Calculated properties

crystal, system, functional, remark, integrated s spin density within the atom's PAW sphere [electrons], p-projected spin density integrated over the atomic PAW sphere [electrons]
low-density amorphous InGaZnO4 (4.75 g/cm³), "O atom (neighbours Ga at 1.82 Å (which has 3 O), Zn at 1.95 Å (4 O), In at 2.07 Å (4 O); 2.79 Å from the defect) at an O vacancy (charge +1; the missing O was bonded to 2 In and 1 Ga; nearest metals Ga at 1.7 Å, In at 2.3 Å, In at 2.3 Å, Ga at 3.3 Å and Zn at 3.3 Å)", r²SCAN, a learned potential made the glass; this form is never the stable one in HSE06, 0.008, 0.039